Simulation summary

formula; case; functional; remark; thermochemical onset at 0 K [eV]
gas-phase dissociative electron attachment e⁻ + SnMe(OMe)3 → SnMe(OMe)2 + OCH3⁻; -; PBE0-D3(BJ)//ωB97X-D3(BJ); not checked against measurements; 1.68
the gas-phase dissociative electron attachment e⁻ + C2F5COF → CF3CFCFO + F⁻; parent molecule: pentafluoropropionyl fluoride; ωB97M-V//ωB97X-D3(BJ); not checked against measurements; 1.25
the gas-phase dissociative ionization e⁻ + WOCl4(OMe2) → WOCl3(OMe2) + Cl⁺ + 2 e⁻; -; r2SCAN-D4//ωB97X-D3(BJ); not checked against measurements; 15.88
dissociative (e,2e) ionization of gas-phase Ta(CF3)F4 to CF3⁺ and neutral TaF4; -; B2GP-PLYP-D3(BJ)//ωB97X-D3(BJ); not checked against measurements; 11.77
gas-phase EI fragmentation pathway MoOS + e⁻ → MoO + S⁺ + 2e⁻; -; CCSD(T)//ωB97X-D3(BJ); "not checked against measurements; some of this molecule's thresholds have a large triples correction"; 15.06
gas-phase dissociative electron attachment e⁻ + SiH(OMe)2 → SiH(OMe)⁻ + OCH3; -; ωB97M-V//ωB97X-D3(BJ); not checked against measurements; 2.87
gas-phase dissociative electron attachment e⁻ + BH(OMe)2 → B(OMe)2 + H⁻; -; B2GP-PLYP-D3(BJ)//ωB97X-D3(BJ); not checked against measurements; 3.97
gas-phase DI process e⁻ + CoCl2(OH2) → 2e⁻ + CoCl2⁺ + H2O; -; r2SCAN-D4//ωB97X-D3(BJ); not checked against measurements; 10.64
gas-phase EI fragmentation pathway RhFCl2 + e⁻ → RhFCl + Cl⁺ + 2e⁻; -; B2GP-PLYP-D3(BJ)//ωB97X-D3(BJ); not checked against measurements; 14.89
gas-phase dissociative ionization e⁻ + HfCp(OH) → Hf(OH)⁺ + Cp + 2 e⁻; -; CCSD(T)//ωB97X-D3(BJ); not checked against measurements; 10.77
the gas-phase dissociative electron attachment e⁻ + SOBr2 → SBr2 + O⁻; -; CCSD(T)//ωB97X-D3(BJ); not checked against measurements; 2.74
gas-phase ion-pair formation e⁻ + AlMeBr → AlMe⁺ + Br⁻ + e⁻; -; ωB97M-V//ωB97X-D3(BJ); not checked against measurements; 7.26